Relaxed structures from a DFT study of Cr on W's site at the ⟨100⟩ edge dislocation in W (Im-3m)

They can include metastable forms and reference structures, such as a clean host or a free molecule. Learned potentials proposed many of the starting structures, and made any amorphous part.

The defect in the dipole's cell (CrW587), relaxed in PBEsol with the first 382 atoms held:
588
Lattice="33.445 0 0 0.0809 31.2054 2.2307 0 0 8.9226" pbc="T T T"
W 15.821 0.064 2.232
W 12.425 0.322 2.232
W 24.232 1.835 2.231
W 20.968 1.888 2.232
W 27.504 1.912 2.231
W 30.802 2.045 2.232
W 17.658 2.068 2.232
W 0.664 2.185 2.232
W 3.999 2.333 2.232
W 14.274 2.309 2.232
W 7.396 2.539 2.232
W 10.779 2.627 2.232
W 22.636 4.068 2.231
W 25.859 4.076 2.231
W 19.402 4.161 2.232
W 29.096 4.163 2.231
W 16.137 4.323 2.232
W 32.348 4.284 2.231
W 2.171 4.414 2.232
W 12.809 4.541 2.233
W 5.481 4.56 2.232
W 8.957 4.834 2.232
W 21.084 6.326 2.231
W 24.266 6.288 2.231
W 27.449 6.329 2.231
W 17.896 6.437 2.232
W 30.641 6.422 2.231
W 0.392 6.541 2.232
W 14.69 6.59 2.232
W 3.595 6.667 2.232
W 11.393 6.681 2.233
W 6.807 6.814 2.232
W 22.718 8.534 2.231
W 25.854 8.534 2.232
W 19.59 8.608 2.232
W 28.993 8.598 2.231
W 16.487 8.743 2.232
W 32.126 8.707 2.232
W 1.792 8.837 2.232
W 13.454 8.913 2.232
W 4.85 8.987 2.232
W 7.802 9.185 2.233
W 10.563 9.183 2.232
W 21.205 10.814 2.231
W 24.3 10.77 2.231
W 27.401 10.803 2.231
W 18.135 10.932 2.232
W 30.495 10.9 2.231
W 0.12 11.032 2.232
W 15.109 11.109 2.232
W 3.159 11.185 2.232
W 12.132 11.34 2.232
W 6.156 11.366 2.233
W 9.147 11.52 2.232
W 22.769 13.034 2.231
W 25.846 13.027 2.231
W 19.71 13.134 2.232
W 28.918 13.105 2.231
W 31.969 13.237 2.232
W 16.683 13.304 2.232
W 13.679 13.516 2.232
W 21.245 15.331 2.231
W 24.306 15.262 2.231
W 27.367 15.314 2.231
W 30.408 15.446 2.232
W 18.22 15.505 2.232
W 15.21 15.702 2.232
W 22.773 17.513 2.232
W 25.827 17.508 2.231
W 28.854 17.647 2.232
W 19.751 17.691 2.232
W 16.747 17.902 2.232
W 24.283 19.686 2.232
W 27.274 19.84 2.231
W 21.297 19.866 2.232
W 18.321 20.097 2.232
W 22.867 22.024 2.232
W 25.628 22.022 2.231
W 19.975 22.294 2.232
W 16.943 22.464 2.232
W 26.622 24.393 2.232
W 22.036 24.525 2.231
W 18.74 24.617 2.232
W 24.471 26.372 2.232
W 27.949 26.646 2.232
W 20.621 26.665 2.232
W 17.293 26.883 2.232
W 22.651 28.58 2.232
W 26.033 28.667 2.232
W 19.156 28.898 2.232
W 29.43 28.874 2.232
W 15.771 29.138 2.232
W 24.314 30.817 2.231
W 21.004 30.885 2.232
W 27.634 30.936 2.232
W 17.608 31.142 2.232
W 30.98 31.095 2.232
W 14.101 0.205 4.463
W 22.601 1.844 4.462
W 25.863 1.861 4.462
W 19.317 1.969 4.462
W 29.15 1.976 4.462
W 32.454 2.115 4.462
W 15.971 2.182 4.463
W 2.324 2.257 4.463
W 5.684 2.424 4.463
W 12.457 2.529 4.462
W 9.075 2.605 4.463
W 21.022 4.102 4.462
W 24.245 4.059 4.462
W 27.475 4.113 4.462
W 17.77 4.238 4.462
W 30.719 4.221 4.462
W 0.532 4.348 4.462
W 14.488 4.428 4.463
W 3.808 4.481 4.462
W 7.179 4.674 4.463
W 10.594 4.912 4.462
W 22.674 6.297 4.462
W 25.855 6.3 4.462
W 19.489 6.374 4.462
W 29.042 6.37 4.462
W 16.29 6.512 4.463
W 32.237 6.48 4.462
W 1.988 6.603 4.462
W 5.187 6.731 4.463
W 13.061 6.655 4.463
W 8.479 6.904 4.462
W 24.284 8.525 4.462
W 21.151 8.563 4.462
W 27.423 8.559 4.462
W 30.56 8.65 4.462
W 18.032 8.67 4.462
W 0.24 8.77 4.463
W 14.951 8.826 4.463
W 3.329 8.908 4.463
W 11.968 9.009 4.462
W 6.335 9.067 4.464
W 9.197 9.36 4.463
W 22.75 10.782 4.462
W 25.85 10.777 4.462
W 28.95 10.845 4.462
W 19.666 10.865 4.462
W 16.614 11.014 4.463
W 32.033 10.962 4.462
W 1.644 11.107 4.463
W 13.614 11.212 4.463
W 4.661 11.273 4.463
W 7.637 11.475 4.463
W 10.658 11.481 4.463
W 24.307 13.019 4.462
W 21.236 13.073 4.462
W 27.384 13.057 4.462
W 18.192 13.211 4.462
W 30.446 13.166 4.462
W 0.043 13.313 4.463
W 15.179 13.408 4.463
W 12.176 13.619 4.463
W 22.773 15.28 4.462
W 25.84 15.273 4.462
W 19.729 15.409 4.462
W 28.889 15.375 4.462
W 16.715 15.603 4.463
W 24.299 17.484 4.462
W 21.254 17.587 4.462
W 27.344 17.567 4.462
W 18.251 17.799 4.463
W 22.772 19.725 4.462
W 25.793 19.731 4.462
W 28.769 19.934 4.463
W 19.815 19.994 4.463
W 16.815 20.193 4.462
W 24.233 21.846 4.462
W 27.095 22.14 4.462
W 21.462 22.197 4.463
W 18.479 22.38 4.463
W 24.951 24.303 4.463
W 28.242 24.476 4.462
W 20.368 24.551 4.462
W 17.139 24.695 4.463
W 22.834 26.295 4.463
W 26.25 26.533 4.463
W 18.942 26.778 4.462
W 24.354 28.601 4.462
W 20.972 28.678 4.463
W 27.746 28.783 4.462
W 17.459 29.025 4.463
W 22.663 30.819 4.462
W 25.969 30.86 4.463
W 19.329 31.001 4.462
W 29.31 31.017 4.463
W 15.821 0.064 6.694
W 12.425 0.322 6.694
W 24.232 1.835 6.693
W 20.968 1.888 6.693
W 27.504 1.912 6.693
W 30.802 2.045 6.693
W 17.658 2.068 6.693
W 0.664 2.185 6.693
W 3.999 2.333 6.693
W 14.274 2.309 6.694
W 7.396 2.539 6.694
W 10.779 2.627 6.694
W 22.636 4.068 6.693
W 25.859 4.076 6.693
W 19.402 4.161 6.693
W 29.096 4.163 6.693
W 16.137 4.323 6.693
W 32.348 4.284 6.693
W 2.171 4.414 6.693
W 12.809 4.541 6.694
W 5.481 4.56 6.694
W 8.957 4.834 6.694
W 21.084 6.326 6.693
W 24.266 6.288 6.693
W 27.449 6.329 6.693
W 17.896 6.437 6.693
W 30.641 6.422 6.693
W 0.392 6.541 6.693
W 14.69 6.59 6.693
W 3.595 6.667 6.693
W 11.393 6.681 6.694
W 6.807 6.814 6.693
W 22.718 8.534 6.693
W 25.854 8.534 6.693
W 19.59 8.608 6.693
W 28.993 8.598 6.693
W 16.487 8.743 6.693
W 32.126 8.707 6.693
W 1.792 8.837 6.693
W 13.454 8.913 6.693
W 4.85 8.987 6.694
W 7.802 9.185 6.694
W 10.563 9.183 6.694
W 21.205 10.814 6.693
W 24.3 10.77 6.692
W 27.401 10.803 6.693
W 18.135 10.932 6.693
W 30.495 10.9 6.693
W 0.12 11.032 6.693
W 15.109 11.109 6.693
W 3.159 11.185 6.693
W 12.132 11.34 6.693
W 6.156 11.366 6.694
W 9.147 11.52 6.694
W 22.769 13.034 6.693
W 25.846 13.027 6.693
W 19.71 13.134 6.693
W 28.918 13.105 6.693
W 31.969 13.237 6.693
W 16.683 13.304 6.693
W 13.679 13.516 6.694
W 21.245 15.331 6.693
W 24.306 15.262 6.693
W 27.367 15.314 6.692
W 30.408 15.446 6.693
W 18.22 15.505 6.693
W 15.21 15.702 6.693
W 22.773 17.513 6.693
W 25.827 17.508 6.693
W 28.854 17.647 6.693
W 19.751 17.691 6.693
W 16.747 17.902 6.693
W 24.283 19.686 6.693
W 27.274 19.84 6.693
W 21.297 19.866 6.693
W 18.321 20.097 6.693
W 22.867 22.024 6.693
W 25.628 22.022 6.692
W 19.975 22.294 6.693
W 16.943 22.464 6.693
W 26.622 24.393 6.693
W 22.036 24.525 6.692
W 18.74 24.617 6.693
W 24.471 26.372 6.693
W 27.949 26.646 6.693
W 20.621 26.665 6.693
W 17.293 26.883 6.693
W 22.651 28.58 6.693
W 26.033 28.667 6.693
W 19.156 28.898 6.693
W 29.43 28.874 6.694
W 15.771 29.138 6.694
W 24.314 30.817 6.693
W 21.004 30.885 6.693
W 27.634 30.936 6.693
W 17.608 31.142 6.693
W 30.98 31.095 6.693
W 14.101 0.205 8.925
W 22.601 1.844 8.924
W 25.863 1.861 8.924
W 19.317 1.969 8.924
W 29.15 1.976 8.924
W 32.454 2.115 8.924
W 15.971 2.182 8.924
W 2.324 2.257 8.924
W 5.684 2.424 8.925
W 12.457 2.529 8.924
W 9.075 2.605 8.925
W 21.022 4.102 8.924
W 24.245 4.059 8.924
W 27.475 4.113 8.924
W 17.77 4.238 8.924
W 30.719 4.221 8.924
W 0.532 4.348 8.924
W 14.488 4.428 8.925
W 3.808 4.481 8.924
W 7.179 4.674 8.924
W 10.594 4.912 8.924
W 22.674 6.297 8.924
W 25.855 6.3 8.924
W 19.489 6.374 8.924
W 29.042 6.37 8.923
W 16.29 6.512 8.924
W 32.237 6.48 8.924
W 1.988 6.603 8.924
W 5.187 6.731 8.925
W 13.061 6.655 8.925
W 8.479 6.904 8.924
W 24.284 8.525 8.924
W 21.151 8.563 8.924
W 27.423 8.559 8.924
W 30.56 8.65 8.924
W 18.032 8.67 8.924
W 0.24 8.77 8.924
W 14.951 8.826 8.924
W 3.329 8.908 8.924
W 11.968 9.009 8.924
W 6.335 9.067 8.925
W 9.196 9.36 8.925
W 22.75 10.782 8.924
W 25.85 10.777 8.924
W 28.95 10.845 8.924
W 19.666 10.865 8.924
W 16.614 11.014 8.925
W 32.033 10.962 8.924
W 1.644 11.107 8.925
W 13.614 11.212 8.924
W 4.661 11.273 8.925
W 7.637 11.475 8.925
W 10.658 11.481 8.925
W 24.307 13.019 8.924
W 21.236 13.073 8.924
W 27.384 13.057 8.924
W 18.192 13.211 8.924
W 30.446 13.166 8.924
W 0.043 13.313 8.925
W 15.179 13.408 8.924
W 12.176 13.619 8.925
W 22.773 15.28 8.924
W 25.84 15.273 8.924
W 19.729 15.409 8.924
W 28.889 15.375 8.924
W 16.715 15.603 8.924
W 24.299 17.484 8.923
W 21.254 17.587 8.923
W 27.344 17.567 8.923
W 18.251 17.799 8.923
W 22.772 19.725 8.923
W 25.793 19.731 8.923
W 28.769 19.934 8.923
W 19.815 19.994 8.923
W 16.815 20.193 8.923
W 24.233 21.846 8.923
W 27.095 22.14 8.923
W 21.462 22.197 8.924
W 18.479 22.38 8.923
W 24.951 24.303 8.924
W 28.242 24.476 8.923
W 20.368 24.551 8.923
W 17.139 24.695 8.923
W 22.834 26.295 8.924
W 26.25 26.533 8.923
W 18.942 26.778 8.923
W 24.354 28.601 8.923
W 20.972 28.678 8.924
W 27.746 28.783 8.923
W 17.459 29.025 8.923
W 22.663 30.819 8.923
W 25.969 30.86 8.923
W 19.329 31.001 8.923
W 29.31 31.017 8.923
W 2.45 0.11 2.232
W 5.795 0.268 2.232
W 9.114 0.388 2.233
W 1.558 13.393 2.232
W 4.576 13.561 2.232
W 7.603 13.7 2.233
W 10.656 13.695 2.233
W 33.438 15.605 2.232
W 3.023 15.763 2.233
W 6.063 15.897 2.233
W 9.123 15.947 2.233
W 12.183 15.877 2.232
W 31.874 17.816 2.232
W 1.463 17.973 2.232
W 4.514 18.108 2.234
W 13.718 18.074 2.232
W 7.582 18.186 2.234
W 10.658 18.176 2.233
W 30.272 20.022 2.232
W 33.313 20.176 2.232
W 2.942 20.312 2.235
W 15.293 20.276 2.232
W 6.028 20.416 2.241
W 9.122 20.443 2.236
W 12.221 20.394 2.232
W 28.58 22.219 2.232
W 31.641 22.37 2.232
W 1.311 22.5 2.232
W 13.836 22.599 2.232
W 10.704 22.673 2.232
W 29.836 24.54 2.232
W 33.042 24.665 2.232
W 2.797 24.779 2.236
W 15.532 24.769 2.232
W 5.98 24.865 2.242
W 9.156 24.913 2.235
W 12.342 24.879 2.232
W 31.26 26.792 2.232
W 1.086 26.92 2.233
W 4.336 27.038 2.234
W 14.025 27.045 2.232
W 7.568 27.125 2.234
W 10.79 27.135 2.232
W 32.767 29.021 2.232
W 2.629 29.159 2.232
W 5.925 29.291 2.233
W 12.46 29.318 2.232
W 9.196 29.369 2.233
W 4.454 22.609 2.254
W 7.557 22.673 2.254
W 0.784 0.035 4.462
W 4.12 0.188 4.462
W 7.46 0.344 4.463
W 10.766 0.386 4.463
W 3.068 13.476 4.463
W 6.086 13.641 4.463
W 9.13 13.724 4.463
W 31.924 15.524 4.463
W 1.508 15.686 4.463
W 4.541 15.836 4.463
W 13.699 15.798 4.463
W 7.589 15.938 4.463
W 10.655 15.93 4.463
W 30.363 17.733 4.462
W 33.389 17.896 4.462
W 2.987 18.046 4.463
W 15.237 17.996 4.462
W 12.191 18.136 4.463
W 6.046 18.161 4.463
W 9.118 18.196 4.463
W 31.788 20.101 4.462
W 1.403 20.247 4.463
W 13.761 20.343 4.463
W 4.494 20.386 4.463
W 10.673 20.428 4.463
W 7.561 20.457 4.463
W 30.103 22.299 4.462
W 33.196 22.437 4.463
W 15.396 22.537 4.463
W 2.887 22.557 4.463
Cr 6.008 22.645 4.463
W 12.272 22.644 4.463
W 9.128 22.681 4.463
W 31.444 24.603 4.463
W 1.2 24.724 4.463
W 4.408 24.811 4.463
W 13.937 24.833 4.462
W 7.557 24.883 4.463
W 10.749 24.907 4.463
W 29.622 26.726 4.463
W 32.901 26.857 4.463
W 2.717 26.979 4.463
W 15.659 26.969 4.463
W 5.955 27.083 4.463
W 9.18 27.142 4.463
W 12.405 27.103 4.463
W 31.107 28.949 4.462
W 0.979 29.088 4.463
W 4.281 29.227 4.463
W 14.111 29.237 4.463
W 7.565 29.342 4.463
W 10.826 29.361 4.463
W 32.648 31.169 4.462
W 2.45 0.11 6.693
W 5.795 0.268 6.694
W 9.114 0.388 6.694
W 1.558 13.393 6.694
W 4.576 13.561 6.694
W 7.603 13.7 6.694
W 10.656 13.695 6.694
W 33.438 15.604 6.693
W 3.023 15.763 6.693
W 6.063 15.897 6.694
W 9.123 15.947 6.694
W 12.183 15.877 6.693
W 31.874 17.816 6.693
W 1.463 17.973 6.693
W 4.514 18.108 6.692
W 13.718 18.074 6.693
W 7.582 18.186 6.692
W 10.658 18.176 6.693
W 30.272 20.022 6.693
W 33.313 20.176 6.693
W 2.942 20.312 6.691
W 15.293 20.276 6.693
W 6.028 20.416 6.685
W 9.122 20.443 6.691
W 12.221 20.394 6.693
W 28.58 22.22 6.693
W 31.641 22.37 6.693
W 1.311 22.5 6.694
W 4.454 22.609 6.672
W 13.836 22.599 6.693
W 7.557 22.673 6.672
W 10.704 22.673 6.694
W 29.835 24.54 6.693
W 33.042 24.665 6.693
W 2.797 24.779 6.69
W 15.532 24.769 6.693
W 5.981 24.865 6.684
W 9.156 24.913 6.69
W 12.341 24.879 6.694
W 31.26 26.792 6.693
W 1.086 26.92 6.693
W 4.336 27.038 6.692
W 14.025 27.045 6.693
W 7.568 27.125 6.692
W 10.79 27.136 6.693
W 32.767 29.021 6.693
W 2.629 29.159 6.693
W 5.925 29.291 6.694
W 12.46 29.318 6.693
W 9.196 29.369 6.693
W 0.784 0.035 8.924
W 4.12 0.188 8.924
W 7.46 0.344 8.924
W 10.765 0.386 8.925
W 3.068 13.476 8.924
W 6.086 13.641 8.925
W 9.13 13.724 8.925
W 31.924 15.524 8.924
W 1.508 15.685 8.924
W 4.541 15.835 8.924
W 13.699 15.798 8.924
W 7.589 15.937 8.925
W 10.655 15.929 8.924
W 30.363 17.733 8.924
W 33.389 17.896 8.924
W 2.986 18.043 8.924
W 15.237 17.996 8.924
W 12.192 18.136 8.924
W 6.046 18.156 8.925
W 9.121 18.191 8.924
W 31.788 20.101 8.924
W 1.401 20.247 8.924
W 13.761 20.343 8.924
W 4.482 20.367 8.924
W 7.576 20.435 8.924
W 10.675 20.427 8.924
W 30.102 22.299 8.924
W 33.194 22.437 8.924
W 15.397 22.537 8.924
W 2.878 22.557 8.924
W 6.007 22.647 8.924
W 12.275 22.644 8.924
W 9.137 22.682 8.924
W 31.444 24.603 8.924
W 1.198 24.725 8.924
W 4.39 24.831 8.924
W 13.937 24.833 8.924
W 7.571 24.901 8.924
W 10.751 24.908 8.924
W 29.622 26.726 8.924
W 32.901 26.857 8.924
W 2.713 26.982 8.924
W 15.659 26.969 8.924
W 5.955 27.087 8.924
W 9.182 27.145 8.924
W 12.405 27.103 8.924
W 31.106 28.95 8.924
W 0.977 29.089 8.924
W 4.28 29.228 8.924
W 14.111 29.237 8.924
W 7.565 29.343 8.924
W 10.827 29.361 8.924
W 32.648 31.17 8.924

The defect in the perfect supercell (CrW251), relaxed in PBEsol with the first 46 atoms held:
252
Lattice="22.0824 0 0 11.0412 20.0759 0 0 0 8.9226" pbc="T T T"
W 11.041 2.231 0
W 11.041 6.692 0
W 6.309 8.923 0
W 9.464 8.923 0
W 12.619 8.923 0
W 15.773 8.923 0
W 20.505 11.153 0
W 23.66 11.153 0
W 22.082 13.384 0
W 22.082 17.845 0
W 11.041 0 2.231
W 11.041 4.461 2.231
W 9.464 6.692 2.231
W 12.619 6.692 2.231
W 7.887 8.923 2.231
W 11.041 8.923 2.231
W 14.196 8.923 2.231
W 18.928 11.153 2.231
W 22.082 11.153 2.231
W 25.237 11.153 2.231
W 20.505 13.384 2.231
W 23.66 13.384 2.231
W 22.082 15.615 2.231
W 11.041 2.231 4.461
W 11.041 6.692 4.461
W 6.309 8.923 4.461
W 9.464 8.923 4.461
W 12.619 8.923 4.461
W 15.773 8.923 4.461
W 20.505 11.153 4.461
W 23.66 11.153 4.461
W 22.082 13.384 4.461
W 22.082 17.845 4.461
W 11.041 0 6.692
W 11.041 4.461 6.692
W 9.464 6.692 6.692
W 12.619 6.692 6.692
W 7.887 8.923 6.692
W 11.041 8.923 6.692
W 14.196 8.923 6.692
W 18.928 11.153 6.692
W 22.082 11.153 6.692
W 25.237 11.153 6.692
W 20.505 13.384 6.692
W 23.66 13.384 6.692
W 22.082 15.615 6.692
Cr 0 0.001 -0.001
W 6.303 0 -0.001
W 9.463 0 0
W 12.62 0 0
W 15.779 0 0
W 18.945 0 -0.001
W 4.725 2.228 0
W 7.884 2.23 0
W 14.198 2.23 0
W 3.15 4.455 -0.001
W 6.307 4.46 0
W 9.463 4.461 0
W 12.619 4.461 0
W 15.776 4.46 0
W 18.933 4.454 -0.001
W 22.082 4.451 -0.001
W 4.73 6.689 0
W 7.885 6.691 0
W 14.197 6.691 0
W 17.352 6.689 0
W 20.506 6.688 0
W 23.658 6.688 0
W 18.928 8.921 0
W 22.082 8.921 0
W 25.237 8.921 0
W 7.887 11.155 0
W 11.041 11.155 0
W 14.195 11.155 0
W 17.35 11.154 0
W 26.815 11.154 0
W 9.465 13.389 -0.001
W 12.617 13.389 -0.001
W 15.771 13.388 0
W 18.927 13.385 0
W 25.238 13.385 0
W 28.394 13.388 0
W 14.191 15.622 -0.001
W 17.348 15.617 0
W 20.504 15.615 0
W 23.66 15.615 0
W 26.817 15.617 0
W 29.974 15.622 -0.001
W 15.766 17.849 -0.001
W 18.925 17.846 0
W 25.239 17.846 -0.001
W 1.56 0 2.208
W 4.725 0 2.23
W 7.883 0 2.231
W 14.198 0 2.231
W 17.357 0 2.23
W 20.523 0.001 2.209
W 3.147 2.225 2.227
W 6.306 2.23 2.23
W 9.463 2.23 2.231
W 12.62 2.23 2.231
W 15.777 2.229 2.23
W 18.936 2.225 2.227
W 22.082 2.218 2.221
W 4.729 4.458 2.23
W 7.885 4.46 2.231
W 14.198 4.46 2.231
W 17.354 4.458 2.23
W 20.507 4.455 2.229
W 23.658 4.455 2.229
W 6.308 6.691 2.23
W 15.774 6.691 2.23
W 18.929 6.689 2.23
W 22.082 6.688 2.23
W 25.236 6.689 2.23
W 17.351 8.921 2.231
W 20.505 8.921 2.23
W 23.659 8.921 2.23
W 26.814 8.922 2.231
W 6.31 11.155 2.23
W 9.464 11.156 2.23
W 12.618 11.156 2.23
W 15.773 11.155 2.23
W 7.888 13.387 2.23
W 11.041 13.388 2.23
W 14.194 13.387 2.23
W 17.349 13.385 2.23
W 26.816 13.386 2.231
W 9.466 15.621 2.228
W 12.616 15.622 2.228
W 15.77 15.618 2.23
W 18.926 15.616 2.231
W 25.239 15.616 2.23
W 28.395 15.619 2.23
W 17.347 17.847 2.23
W 20.504 17.846 2.23
W 23.661 17.846 2.231
W 26.818 17.847 2.23
W 11.041 17.859 2.22
W 14.188 17.851 2.226
W 29.977 17.851 2.227
W 0 0 4.46
W 3.146 0 4.46
W 6.305 0 4.46
W 9.463 0 4.461
W 12.619 0 4.461
W 15.777 0 4.461
W 18.936 0 4.461
W 1.575 2.226 4.46
W 4.727 2.229 4.461
W 7.884 2.23 4.461
W 14.198 2.23 4.461
W 17.355 2.229 4.461
W 20.508 2.226 4.461
W 3.152 4.458 4.461
W 6.307 4.46 4.461
W 9.463 4.461 4.461
W 12.619 4.461 4.461
W 15.775 4.46 4.461
W 18.93 4.458 4.461
W 22.082 4.455 4.461
W 4.731 6.69 4.461
W 7.886 6.691 4.461
W 14.197 6.691 4.461
W 17.352 6.69 4.461
W 20.506 6.689 4.461
W 23.659 6.689 4.461
W 18.928 8.921 4.461
W 22.082 8.921 4.461
W 25.237 8.921 4.461
W 7.887 11.155 4.461
W 11.041 11.155 4.461
W 14.195 11.155 4.461
W 17.35 11.154 4.461
W 26.815 11.154 4.461
W 9.465 13.388 4.461
W 12.618 13.388 4.461
W 15.772 13.387 4.461
W 18.927 13.385 4.461
W 25.238 13.385 4.461
W 28.393 13.387 4.461
W 11.041 15.622 4.46
W 14.194 15.619 4.46
W 17.348 15.616 4.461
W 20.504 15.615 4.461
W 23.66 15.615 4.461
W 26.817 15.617 4.461
W 29.971 15.619 4.461
W 15.768 17.848 4.46
W 18.925 17.846 4.461
W 25.239 17.846 4.461
W 28.397 17.848 4.461
W 12.616 17.851 4.46
W 31.549 17.851 4.46
W 1.56 0 6.712
W 4.725 0 6.691
W 7.884 0 6.691
W 14.199 0 6.692
W 17.358 0 6.691
W 20.523 0.001 6.712
W 3.147 2.225 6.694
W 6.306 2.23 6.692
W 9.463 2.23 6.692
W 12.619 2.23 6.692
W 15.776 2.23 6.692
W 18.935 2.225 6.694
W 22.083 2.218 6.701
W 4.729 4.458 6.692
W 7.885 4.46 6.692
W 14.197 4.46 6.692
W 17.354 4.458 6.692
W 20.507 4.455 6.693
W 23.658 4.456 6.693
W 6.308 6.691 6.692
W 15.774 6.691 6.692
W 18.929 6.689 6.692
W 22.082 6.689 6.692
W 25.236 6.689 6.692
W 17.351 8.921 6.692
W 20.505 8.921 6.692
W 23.659 8.921 6.692
W 26.814 8.921 6.692
W 6.31 11.155 6.692
W 9.464 11.156 6.692
W 12.618 11.155 6.692
W 15.773 11.155 6.692
W 7.888 13.387 6.692
W 11.041 13.388 6.692
W 14.194 13.387 6.692
W 17.349 13.385 6.692
W 26.816 13.385 6.692
W 9.466 15.621 6.693
W 12.617 15.622 6.692
W 15.77 15.618 6.692
W 18.926 15.616 6.692
W 25.239 15.616 6.692
W 28.395 15.619 6.692
W 17.347 17.847 6.691
W 20.504 17.846 6.692
W 23.66 17.846 6.692
W 26.817 17.847 6.692
W 11.041 17.858 6.7
W 14.188 17.851 6.694
W 29.977 17.852 6.694
W 3.138 0.001 8.921
W 1.559 2.206 8.922
W 17.357 2.228 8.922
W 20.523 2.205 8.922
W 11.041 15.626 8.922
W 28.398 17.849 8.922
W 12.601 17.871 8.922
W 31.564 17.871 8.921
